Calculated properties

We ran r2SCAN meta-GGA on amorphous Ni55Hf25Zr20 (remark: a learned potential made the glass; not converged) and found that its absolute thermoelectric power at room temperature is 2.4 μV K⁻¹. When amorphous ZrNbB (atomic ratio Zr:Nb:B = 53:22:25) is calculated with r2SCAN meta-GGA (remark: a learned potential made the glass; not converged), the absolute thermoelectric power at room temperature is 2.6 μV K⁻¹. We ran r2SCAN meta-GGA on amorphous WSiN (atomic ratio W:Si:N = 24:36:40) (remark: a learned potential made the glass; the alloy has partly unmixed; not converged) and found that its absolute thermoelectric power at room temperature is 20.6 μV K⁻¹. We ran r2SCAN meta-GGA on amorphous MoZnN (atomic ratio Mo:Zn:N = 57:19:24) (remark: a learned potential made the glass; not converged) and found that its absolute thermoelectric power at room temperature is -0.6 μV K⁻¹. We ran r2SCAN meta-GGA on amorphous WTiAl (atomic ratio W:Ti:Al = 68:17:15) (remark: a learned potential made the glass; some cells are partly ordered; not converged) and found that its absolute thermoelectric power at room temperature is 0.2 μV K⁻¹. When amorphous NiCuSi (atomic ratio Ni:Cu:Si = 63:9:28) is calculated with r2SCAN meta-GGA (remark: a learned potential made the glass; some cells are partly ordered; not converged), the absolute thermoelectric power at room temperature is 0.3 μV K⁻¹. When amorphous NbNiTiZr is calculated with r2SCAN meta-GGA (remark: a learned potential made the glass; not converged), the absolute thermoelectric power at room temperature is 1.9 μV K⁻¹. We ran r2SCAN meta-GGA on amorphous MoTiWB (atomic ratio Mo:Ti:W:B = 44:10:6:40) (remark: a learned potential made the glass; not converged) and found that its absolute thermoelectric power at room temperature is 0.1 μV K⁻¹. We ran r2SCAN meta-GGA on amorphous ZrAlB (atomic ratio Zr:Al:B = 50:19:31) (remark: a learned potential made the glass; not converged) and found that its absolute thermoelectric power at room temperature is 0.9 μV K⁻¹. When amorphous Ti55N25Si20 is calculated with r2SCAN meta-GGA (remark: a learned potential made the glass; not converged), the absolute thermoelectric power at room temperature is -2.6 μV K⁻¹. When amorphous MoTaSi (atomic ratio Mo:Ta:Si = 50:18:32) is calculated with r2SCAN meta-GGA (remark: a learned potential made the glass; not converged), the absolute thermoelectric power at room temperature is 0.8 μV K⁻¹. We ran r2SCAN meta-GGA on amorphous TiCu (remark: a learned potential made the glass; not converged) and found that its absolute thermoelectric power at room temperature is 1.5 μV K⁻¹. When amorphous NiIrTaP (atomic ratio Ni:Ir:Ta:P = 55:18:9:18) is calculated with r2SCAN meta-GGA (remark: a learned potential made the glass; not converged), the absolute thermoelectric power at room temperature is 2.7 μV K⁻¹. When amorphous W<sub>5</sub>B<sub>4</sub>N is calculated with r2SCAN meta-GGA (remark: a learned potential made the glass; not converged), the absolute thermoelectric power at room temperature is -5.2 μV K⁻¹. When amorphous Zr63N37 is calculated with r2SCAN meta-GGA (remark: a learned potential made the glass; some cells are partly ordered; not converged), the absolute thermoelectric power at room temperature is 0.3 μV K⁻¹. We ran r2SCAN meta-GGA on amorphous WAlZrB (atomic ratio W:Al:Zr:B = 68:14:6:12) (remark: a learned potential made the glass; not converged) and found that its absolute thermoelectric power at room temperature is 0.1 μV K⁻¹. We ran r2SCAN meta-GGA on amorphous Zr63Ti37 (remark: a learned potential made the glass; some cells are partly ordered; not converged) and found that its absolute thermoelectric power at room temperature is 1.4 μV K⁻¹. We ran r2SCAN meta-GGA on amorphous TaNi (atomic ratio Ta:Ni = 73:27) (remark: a learned potential made the glass; some cells are partly ordered; not converged) and found that its absolute thermoelectric power at room temperature is 1.7 μV K⁻¹. When amorphous W68Ta21Si11 is calculated with r2SCAN meta-GGA (remark: a learned potential made the glass; not converged), the absolute thermoelectric power at room temperature is -0.1 μV K⁻¹.